First-principles data

| Compound | Symmetry | System | Method | Remark | Maximum zone-center phonon frequency (no LO-TO splitting) [cm^-1] |
|---|---|---|---|---|---|
| Ta2W2Mo | I4mm | - | PET-OMAD-S (machine-learned potential) | without LO-TO splitting | 236 |
| BeAl₂Te₃Se | No. 1 | +3% uniaxial strain along [100], other dimensions held | PBEsol | without LO-TO splitting | 454 |
| RbClF | No. 139 | - | r2SCAN | without LO-TO splitting | 425 |
| cubic perovskite SrSiO₃ | - | - | r2SCAN | without LO-TO splitting | 635 |
| Mg2HgI4 | R-3m | - | LDA | without LO-TO splitting | 309 |
| GaIn4As3P2 | R3m | - | PBEsol | without LO-TO splitting | 319 |
| NaAgS | No. 216 | - | PET-MAD-S 1.6+D3(BJ) (machine-learned potential) | without LO-TO splitting | 246 |
| LiAg₂La₃O₆ | No. 12 | - | r2SCAN+D4 | without LO-TO splitting | 623 |
| MgHgSe₂ | No. 122 | -1% uniaxial strain along [001] | LDA | without LO-TO splitting | 303 |
| BaSr₂Al₄O₉ | No. 166 | - | MACE-MPA-0+D3(BJ) (machine-learned potential) | without LO-TO splitting | 752 |
| IrCu₂Al | No. 10 | - | PET-OMAD-S (machine-learned potential) | without LO-TO splitting | 368 |
| ThCdNAs | No. 166 | +0.75% uniaxial strain along [11-20] | PBEsol | without LO-TO splitting | 526 |
| VPd3Se4 | P-43m | - | PBEsol | without LO-TO splitting | 318 |
| CdMg₃Se₄ | No. 25 | - | PBEsol+D3(BJ) | without LO-TO splitting | 316 |
| MgTi2Ir3 | P4/mmm | - | PBEsol | without LO-TO splitting | 330 |
| VMn₃ | No. 221 | - | WC | without LO-TO splitting | 372 |